| formula | symmetry | measured | theory | remark | formation energy [eV per atom] |
|---|---|---|---|---|---|
| monoclinic Sn$_{8}$In$_{4}$Cu$_{2}$AuPd | C2/m, no. 12 | - | PET-OMat-S (machine-learned potential) | - | 0.0 |
| monoclinic Bi$_{5}$SbTe$_{8}$S | Cm, no. 8 | - | r2SCAN+D4 | doubtful: it includes the strain energy of another functional's geometry | -0.3 |
| rhombohedral Co-Pd-Ni compound Co$_{2}$PdNi$_{2}$ | R-3m, no. 166 | - | DFT-LDA | doubtful: it includes the strain energy of another functional's geometry | 0.1 |
| tetragonal rhodium nickel germanide Rh$_{4}$Ni$_{3}$Ge | I4/mmm, no. 139 | - | PET-OMat-S (machine-learned potential) | - | -0.1 |
| rhombohedral sodium cerium selenide NaCeSe$_{2}$ | R-3m, no. 166 | - | MACE-MPA-0+D3(BJ) (machine-learned potential) | - | -1.6 |
| Ba2V3O9 | P21 | - | hybrid DFT (HSE06) | - | -2.8 |
| Zr4NbC5 | I4/mmm | - | SCAN+rVV10 | - | -1.0 |
| rhombohedral Sr-Ca-Zn compound Sr$_{2}$Ca$_{2}$Zn$_{3}$ | R-3m, no. 166 | - | DFT (PBEsol) | - | -0.1 |
| trigonal Mo$_{6}$Nb$_{2}$CN$_{7}$ | P3m1, no. 156 | - | DFT (r2SCAN) | - | -0.7 |
| trigonal Ti$_{6}$N$_{2}$O | P-31m, no. 162 | - | DFT (r2SCAN) | - | -1.6 |
| tetragonal Au-Al compound AuAl | P4/nmm, no. 129 | AuAl (phase not stated): formation enthalpy = -0.401 eV/atom (298 K) | PET-MAD-S 1.6 (machine-learned potential) | - | -0.4 |
| orthorhombic Cu$_{2}$Ba$_{4}$O$_{4}$IClBr$_{2}$ | Amm2, no. 38 | - | MACE-MPA-0 (machine-learned potential) | - | -2.0 |
| Mg4Sn3 | Immm | - | SevenNet-0 (machine-learned potential) | - | -0.1 |
| tetragonal V-Pt compound VPt | P4/mmm, no. 123 | - | BEEF-vdW | - | -0.5 |
| monoclinic lanthanum yttrium scandium oxide La$_{3}$YSc$_{2}$O$_{6}$ | C2/m, no. 12 | - | DFT (r2SCAN) | - | -3.1 |
| monoclinic Ti$_{5}$Se$_{3}$S | Cm, no. 8 | - | DFT (r2SCAN) | - | -1.2 |
| trigonal Si$_{2}$Te$_{3}$ | P-31m, no. 162 | Si2Te3 (P-31c): formation enthalpy = -18.3 kcal/mol (mass spectrometry of vapour) | rVV10 | - | 0.1 |
| monoclinic HfGe$_{3}$O$_{8}$ | P2, no. 3 | - | DFT (r2SCAN) | - | -2.3 |
| orthorhombic NbO$_{2}$I | Pnma, no. 62 | - | SevenNet-0+D3(BJ) (machine-learned potential) | - | -2.0 |
| CoCuSn2 | P-6m2 | - | hybrid DFT (HSE06) | doubtful: it includes the strain energy of another functional's geometry | 0.2 |
| hexagonal Mg-Y-Pd-Cu compound Mg$_{3}$Y$_{3}$PdCu$_{2}$ | P-62m, no. 189 | - | SevenNet-0 (machine-learned potential) | - | -0.4 |
| ZrSi2-type HfGe$_{2}$ | - | - | hybrid DFT (HSE06) | doubtful: it includes the strain energy of another functional's geometry | -0.5 |
| orthorhombic barium lanthanum oxide Ba$_{2}$LaO$_{3}$ | Immm, no. 71 | - | SevenNet-0 (machine-learned potential) | - | -2.7 |
| orthorhombic NiPt$_{5}$GeSi$_{2}$ | Amm2, no. 38 | - | BEEF-vdW | doubtful: it includes the strain energy of another functional's geometry | -0.5 |
| orthorhombic Ru-Ni-Pt compound RuNiPt$_{4}$ | Amm2, no. 38 | - | DFT (PBEsol) | - | 0.1 |
| YScAgCu | P4mm | - | r2SCAN+SOC | doubtful: it includes the strain energy of another functional's geometry | -0.3 |
| tetragonal Lu-Au compound LuAu$_{4}$ | I4/m, no. 87 | - | hybrid DFT (HSE06) | doubtful: it includes the strain energy of another functional's geometry | -0.6 |
| rhombohedral calcium gallium tin oxide CaGa$_{2}$SnO$_{6}$ | R-3, no. 148 | - | hybrid DFT (HSE06) | - | -2.1 |
| monoclinic LaNa$_{2}$SbS$_{4}$ | P2/m, no. 10 | - | DFT (r2SCAN) | - | -1.5 |
| CaMg3B16 | Pm | - | DFT (PBEsol) | - | -0.2 |
| orthorhombic Mn-Pt-Ni compound Mn$_{2}$Pt$_{6}$Ni | Fmmm, no. 69 | - | DFT (r2SCAN) | not the ground state | -0.4 |
| hexagonal Mg-Y-Rh-Pd compound Mg$_{3}$Y$_{3}$RhPd$_{2}$ | P-62m, no. 189 | - | r2SCAN+D3(BJ)-ATM | - | -0.7 |